| Formula | Space group | Case | Theory | Result |
|---|---|---|---|---|
| Cd2B2O5 | P-1 | +1% biaxial strain in the (010) plane | GGA-PBE | strain energy per atom 1.041 meV atom⁻¹; mean in-plane stress (negative in compression) 1.428 GPa |
| lithium copper bromide (LiCuBr$_{2}$) | - | two-dimensional structure, -1% uniaxial strain in its plane, at right angles to a shortest lattice vector | DFT-LDA | strain energy per atom 0.237 meV atom⁻¹; 2D uniaxial stress σ (positive in tension) -0.196 N/m |
| Li2SnF6 | P-31m | +0.5% uniaxial strain along [11-20] | r²SCAN | strain energy per atom 0.071 meV atom⁻¹; stress along the uniaxial loading direction (positive for tension) 0.447 GPa |
| trigonal AlGa$_{2}$PAs$_{2}$ | No. 156 | -1.2% uniaxial strain along [0001] | GGA-PBE | strain energy per atom 1.338 meV atom⁻¹; stress along the uniaxial loading direction (positive for tension) -1.577 GPa |
| monoclinic Ga$_{5}$N$_{2}$As$_{3}$ | No. 5 | -1% biaxial strain in the (100) plane | PET-OMat-S (machine-learned potential) | strain energy per atom 1.926 meV atom⁻¹; mean in-plane stress (negative in compression) -1.720 GPa |
| cubic Sn$_{3}$SiGe$_{4}$ | No. 215 | +0.8% biaxial strain in the (001) plane | PET-MAD-S 1.6 (machine-learned potential) | strain energy per atom 0.856 meV atom⁻¹; mean in-plane stress (negative in compression) 0.644 GPa |
| rhombohedral Co$_{4}$GeSi$_{3}$ | No. 146 | +1% biaxial strain in the (10-10) plane | PET-OMat-S+D3(BJ) (machine-learned potential) | strain energy per atom 2.668 meV atom⁻¹; mean in-plane stress (negative in compression) 3.898 GPa |
| wurtzite BeO | - | +2.4% biaxial strain in the (10-10) plane | r²SCAN | strain energy per atom 11.49 meV atom⁻¹; mean in-plane stress (negative in compression) 11.28 GPa |
| Sn7Ge | P-43m | +1.5% biaxial strain in the (110) plane, other dimensions held | PET-OMAD-S (machine-learned potential) | strain energy per atom 4.155 meV atom⁻¹; mean in-plane stress (negative in compression) 1.324 GPa |
| rhombohedral In$_{2}$NSb | No. 160 | -1.5% uniaxial strain along [11-20] | PET-OMat-S (machine-learned potential) | strain energy per atom 0.179 meV atom⁻¹; stress along the uniaxial loading direction (positive for tension) -0.166 GPa |
| Cu2InGaO4 | P2/m | -3% uniaxial strain along [100] | DFT-LDA | strain energy per atom 6.233 meV atom⁻¹; stress along the uniaxial loading direction (positive for tension) -5.372 GPa |
| orthorhombic strontium lead zirconium oxide (SrPbZr$_{2}$O$_{6}$) | No. 25 | +1% uniaxial strain along [010] | SevenNet-l3i5 (machine-learned potential) | strain energy per atom 0.876 meV atom⁻¹; stress along the uniaxial loading direction (positive for tension) 1.848 GPa |
| TaNb6C7 | R-3m | +1% uniaxial strain along [11-20] | PET-MAD-S 1.6 (machine-learned potential) | strain energy per atom 0.725 meV atom⁻¹; stress along the uniaxial loading direction (positive for tension) 2.187 GPa |
| β-quartz SiO$_{2}$ | - | +1.5% shear strain between [11-20] and [1-100] | Tersoff (force field) | strain energy per atom 0.365 meV atom⁻¹; shear stress 0.546 GPa |
| trigonal indium gallium aluminum nitride (InGaAlN$_{3}$) | No. 156 | -1.2% uniaxial strain along [0001] | GGA-PBEsol | strain energy per atom 1.862 meV atom⁻¹; stress along the uniaxial loading direction (positive for tension) -3.898 GPa |
| orthorhombic platinum zinc oxide (Pt$_{3}$ZnO$_{6}$) | No. 65 | +1.5% uniaxial strain along [100], other dimensions held | GGA-PBEsol | strain energy per atom 2.474 meV atom⁻¹; stress along the uniaxial loading direction (positive for tension) 5.146 GPa |